Zr₂HfN₄ (C2/m, monoclinic) by hybrid DFT (HSE06) → formation energy per atom -1.68 eV/atom
RuLuSi₃ (Cmmm, orthorhombic) by DFT (r2SCAN) → formation energy per atom -0.57 eV/atom
Tm5Pb3Ge (P63/mcm) by DFT-PBEsol → formation energy per atom -0.66 eV/atom
SnPbS₂ (P2₁/c, monoclinic) by r2SCAN+rVV10 → formation energy per atom -0.60 eV/atom
ScNb₂MoC₃H (P3m1, trigonal) by DFT (r2SCAN) → formation energy per atom -0.48 eV/atom
LuCuZnAsP (P3m1) by DFT (r2SCAN) → formation energy per atom -0.82 eV/atom
SnNb₄Ti₂Te (Pmmm, orthorhombic) by r2SCAN+rVV10 → formation energy per atom -0.31 eV/atom
NbGe₂ (Fddd, orthorhombic) by DFT (r2SCAN) → formation energy per atom -0.29 eV/atom [experiment: NbGe2 (hexagonal, P6222): formation enthalpy = -87.1 kJ/mol (298 K, derived from disproportionation temperature and thermodynamic data)]